{"formula": "face-centered cubic Ta", "xc": "r2SCAN", "DOS within ~0.2 eV of EF [states/eV per atom]": 1.150, "mean Fermi velocity ⟨vF⟩ [10⁵ m/s]": 5.778}
{"formula": "IrRhCo2", "sg": "R-3m", "case": "[0001]–[1-100] shear strain: +0.75%", "xc": "vdW-DF2", "DOS within ~0.2 eV of EF [states/eV per atom]": 1.583, "mean Fermi velocity ⟨vF⟩ [10⁵ m/s]": 3.102, "near-EF spin polarization [%]": -32.82, "largest local spin magnetic moment μ_spin [μB]": 1.878, "E_strained − E_unstrained [meV per atom]": 0.158, "shear stress [GPa]": 0.502}